Q: What does PBEsol + Boltzmann transport with a constant relaxation time give for La2RhSi3 (P6/mmm, #191) (r2SCAN-relaxed structure) (remark: the same calculation in r2SCAN missed its lab check on Hall coefficients for a constant mean free path)?
A: The ordinary Hall coefficient for B ∥ a and ωcτ ≪ 1 at 295 K (RH < 0 for electrons) is -0.762 ×10⁻¹⁰ m³/C, the normal Hall coefficient at 295 K in a weak magnetic field parallel to c (negative for n-type conduction) is 32.2 ×10⁻¹⁰ m³/C and the ordinary Hall effect (OHE) coefficient averaged over orientations at 295 K (weak field, negative for electrons) is 10.2 ×10⁻¹⁰ m³/C.

Task: estimate the PBEsol result for layer-ordered wurtzite AlN with Sc on 25% of cation sites, all in every second (0001) cation layer (relaxed lattice, Al36Sc12N48 simulation cell) (remark: the same calculation in r2SCAN+rVV10 missed its lab check).
Answer: ε∞,⊥ 5.26 and εzz^∞ (z ∥ c) 5.40

Task: estimate the transition-state theory on r²SCAN+rVV10 result for the reaction Ta-O + H2 → Ta-H + H-O of one molecule with one Ta-O bond in amorphous Ta2O5 (at one 1.92 Å bond picked for a low transition state, with the attacked Ta bonded to 5 O, and the leaving O to 2 Ta at an angle of 132° to the bond) (remark: not checked against measurements; a learned potential made the glass; the search is unsure in glasses with a metal; reducing the cations instead may be far more favourable; the attacked bond doesn't fully break; no tunnelling or back reaction).
Answer: log10 of the rate constant in s⁻¹ from the pre-reaction complex at 400 °C 6.1, base-10 logarithm of the per-bond reaction rate in s⁻¹ under equilibrium with the gas phase (p = 1 bar, T = 400 °C) -1.8, log10 of the rate constant in s⁻¹ from the pre-reaction complex at 900 °C 8.7 and base-10 logarithm of the per-bond reaction rate in s⁻¹ under equilibrium with the gas phase (p = 1 bar, T = 900 °C) 1.7

Task: estimate the LAK on r²SCAN geometries result for an O atom (neighbours Ga at 1.87 Å (which has 3 O), Ga at 1.89 Å (4 O), In at 2.21 Å (5 O); 2.8 Å from the defect) at an O vacancy (charge +1; the missing O was bonded to 3 Ga; nearest metals Ga at 1.7 Å, Ga at 2.1 Å, Ga at 2.4 Å, Ga at 3.4 Å and In at 3.6 Å) in amorphous In-Ga-Zn-O (In:Ga:Zn = 1:4:1) (remark: not checked against measurements; a learned potential made the glass; this form is never the stable one in HSE06).
Answer: ¹⁷O isotropic hyperfine coupling constant -42.6 MHz, smallest-magnitude principal value of the ¹⁷O hyperfine tensor -35.8 MHz, intermediate-magnitude principal value of the ¹⁷O hyperfine tensor -35.8 MHz and largest-magnitude principal value of the ¹⁷O hyperfine tensor -56.1 MHz

Q: What does r²SCAN with semicore states give for an O atom (bonded to 1 Ga and 2 Zn at 1.83 to 1.98 Å) in amorphous InGaZnO4 (cooled at 3 K/ps) (defect-free, quenched sample 8) (remark: such values missed their lab check; a learned potential made the glass)?
A: The nuclear quadrupole coupling constant C_Q of ¹⁷O is 5.70 MHz.

Q: What does harmonic transition-state theory on rev-vdW-DF2 give for the reaction RhO(CH2CHCH2)* → Rh(CH2CHCH2)* + O* on Rh(211) (remark: this method missed its lab check on barriers)?
A: The base-10 logarithm of the forward reaction rate constant in s⁻¹ at 200 °C is 8.1, the base-10 logarithm of the forward reaction rate constant in s⁻¹ at 300 °C is 9.0, the base-10 logarithm of the forward reaction rate constant in s⁻¹ at 400 °C is 9.7 and the common logarithm of the rate constant of the back reaction in s⁻¹ per site, at 300 °C and unit coverages is 7.4.

Task: estimate the r2SCAN result for oxygen interstitial defect in a-In-Ga-O, In/Ga = 1/1 (at a site where it rests at charge 0 as a peroxide ion, with O bonded to Ga at 1.93 Å, and O bonded to Ga at 1.87 Å, Ga at 1.91 Å) (remark: a learned potential made the glass; not checked against measurements, and a related check on crystals missed; a single hole may be bound too weakly; one site in one model).
Answer: effective correlation energy U_eff -0.02 eV

Q: What does HSE06 give for zirconium on the aluminum site (ZrAl) in AlAs (remark: this method missed its lab check on levels)?
A: The emission bandwidth at 300 K for hole capture by a center of charge 0 is 0.21 eV.

Task: estimate the RPBE result for adsorbed HCl on clean TiC(100) (coverage 0.82 per nm², reacted: split into Cl (on Ti) and H (on C), 1 Cl-H bond opened).
Answer: shortest Cl_ads–Ti_surf bond distance 2.58 Å

Task: estimate the harmonic transition-state theory on optB88-vdW//rev-vdW-DF2 result for the reaction SiCl3N(C(CH3)(NCH(CH3)2))(CH(CH3)2)* → SiCl2N(C(CH3)(NCH(CH3)2))(CH(CH3)2)* + Cl* on Ni/Si-terminated NiSi(111) (remark: the same calculation in rev-vdW-DF2 missed its lab check on barriers).
Answer: common logarithm of the rate constant of the back reaction in s⁻¹ per site, at 300 °C and unit coverages -7.4 and log10 of the reaction probability per gas-surface collision at 300 °C -2.3

Task: estimate the r²SCAN+rVV10 result for Ge on P's site in In4AsP3 (P-43m) (an ordered alloy).
Answer: germanium Bader net charge at a total defect charge of 0 -0.50 e and germanium Bader net charge at a total defect charge of -1 -0.59 e

Q: What does r²SCAN with HSE06 band edges give for interstitial chlorine (Cl(i)) in c-BN (remark: a lower state may be missing; a further charge may be stable)?
A: The maximum stable charge state is 1 e and the minimum stable charge q_min is -1 e.

Task: estimate the PBE0-D3(BJ)/SMD//B3LYP-D4 result for the aqueous cleavage of the Si-Cl bond of Si(SiH3)3-Cl (a cluster model of silicon after a halogen's etch) by water (helped by F⁻) (adduct-free direct pathway, 1 M etchant, 3 added explicit waters) (remark: this method missed its lab check; no saddle was found, so a constrained structure stands in for it).
Answer: relative free energy of the TS (Si-O formation, Si-Cl cleavage and H transfer, separated reactants = 0, 25 °C) 42.7 kJ/mol

Task: estimate the harmonic transition-state theory on rev-vdW-DF2 result for the elementary step Mo(CH3C(CH2)(CH3)N)(ads) → Mo(ads) + CH3C(CH2)(CH3)N(ads) on the Mo(110) surface (remark: this method missed its lab check on barriers; an earlier saddle may be higher).
Answer: base-10 logarithm of the forward reaction rate constant in s⁻¹ at 200 °C 9.4, base-10 logarithm of the forward reaction rate constant in s⁻¹ at 300 °C 10.0, base-10 logarithm of the forward reaction rate constant in s⁻¹ at 400 °C 10.4 and common logarithm of the rate constant of the back reaction in s⁻¹ per site, at 300 °C and unit coverages 8.3

Q: What does RPBE//rev-vdW-DF2 give for HCl adsorbed on Al-terminated Al3Ta(110) (remark: the same calculation in rev-vdW-DF2 missed its lab check)?
A: The surface binding energy of the adsorbate, Eb (negative if bound) is -0.05 eV.

Q: What does HSE06 on r²SCAN geometries give for an In atom (with a share of the trapped electrons; neighbours O at 2.08, 2.13, 2.23 and 2.52 Å; nearest metal Ga at 2.69 Å; 1.69 Å from the defect) at an O vacancy (charge 0; the missing O was bonded to 1 In, 1 Ga and 1 Zn; nearest metals Ga at 1.5 Å, In at 1.7 Å, Zn at 2.3 Å, In at 3.2 Å and Zn at 3.4 Å) in amorphous In-Ga-Zn-O (In:Ga:Zn = 4:2:3) (remark: such values missed their lab check, which had only other elements; a learned potential made the glass)?
A: The C_Q (e²qQ/h) of ¹¹⁵In is -375 MHz and the EFG asymmetry parameter η is 0.39.

Task: estimate the r²SCAN-D4//PBE0-D3(BJ) result for the gas-phase reaction TeF2 + H2O → TeF(OH) + HF (remark: not checked against measurements; the saddle lies below the separated products; the barrier from the reactants' complex may be much higher).
Answer: enthalpy of activation, ΔH‡, at T = 298 K for a single step, with separated reactants as the zero of enthalpy 3.5 kJ/mol

Q: What does rev-vdW-DF2 with HSE06 band edges give for boron on the gallium site (BGa) in GaN (using elemental reference phases for the atomic chemical potentials) (remark: not checked against measurements)?
A: The defect formation energy at mid-gap is 0.14 eV and the stable charge state q at midgap EF is 0.00 e.

Task: estimate the r²SCAN+rVV10 result for the 8-formula-unit CaTiO3 perovskite supercell with 7 Zr substituted for Ti (P-1, one SQS, σij = 0) (remark: not checked against measurements).
Answer: fraction of O character at the top of the valence band 0.96, Ti contribution to the conduction band minimum 0.72, Zr contribution to the conduction band minimum 0.17 and O contribution to the conduction band minimum 0.09

Q: What does scalar-relativistic Hartree-Fock give for an isolated pair of neutral Ba and Hf atoms (lowest electronic state found, head-on collision, by centre-of-mass energy) (remark: not checked against measurements)?
A: The apsis of the collision at 1000 eV is 0.753 Å and the apsis of the collision at 3000 eV is 0.554 Å.

Q: What does transition-state theory on optB88-vdW//r²SCAN+rVV10 give for the reaction N-H* + HfCp(NMe2)3 → N-Hf(C5H5)(NMe2)2* + HNMe2 (HfCp(NMe2)3 = (cyclopentadienyl)tris(dimethylamido)hafnium) at a full inhibitor layer of CF3COOH (bound by CF3COOH + NH2* → C2O2F3* + NH3; 3.4 per nm²), less one molecule per cell, on amorphous Si3N4 film surface with NH2 and NH site densities of 4.3 and 4.3 nm⁻², respectively (A = 1.16 nm², P = 10 Pa) (remark: not checked against measurements; an unconfirmed saddle; its edge-sharing tetrahedra may be unusually reactive; one patch of a glass that a learned potential made; the slab has a lower form; with estimated vibrations)?
A: The log10 of the net rate per site in s⁻¹ at 150 °C, ignoring competing reactions is -11.0, the log10 of the net rate per site in s⁻¹ at 250 °C, ignoring competing reactions is -10.1 and the log10 of the net rate per site in s⁻¹ at 350 °C, ignoring competing reactions is -9.5.

Task: estimate the r²SCAN + T-matrix and Boltzmann transport result for interstitial carbon (C(i)) in Si (+1 charge state with 1 unpaired e⁻, excluding scattering by free carriers) (remark: this method missed its lab check on dopants that give free carriers; leaves out scattering by the defect's spin or reorientation; rough, as it's largely extrapolated to long waves).
Answer: phonon thermal conductivity at 300 K and a defect density of 1 × 10²¹ cm⁻³ 29.2 W/m·K

Q: What does r2SCAN give for As on O's site in monoclinic HfO2 (P21/c) (on the O site with 3 Hf neighbours at a mean 2.08 Å, net spin 0 μB at charge +5 and 1 μB at charge +4, in a metastable form at charge +4) (remark: it has rearranged away from the named sites; one charge is never the lowest (negative U))?
A: The ΔQ in the one-dimensional configuration coordinate diagram (+5/+4) is 6.44 amu^½ Å and the maximum displacement of any atom between the q = +5 and q = +4 geometries is 0.49 Å.

Task: estimate the RPBE//rev-vdW-DF2 result for H scission step SiH3OC(CH3)(CHC(CH3)(O))* → SiH2OC(CH3)(CHC(CH3)(O))* + H* on the (111) facet of Ir (remark: the barrier may be far too high, as the path may not begin at the reactant's lowest pose; it probably has a faster way to split; no saddle was found on the path; further bonds break past the saddle; the top lies below the separated reactants or products).
Answer: barrier along the proposed path, relative to the gas-phase reactant 0.19 eV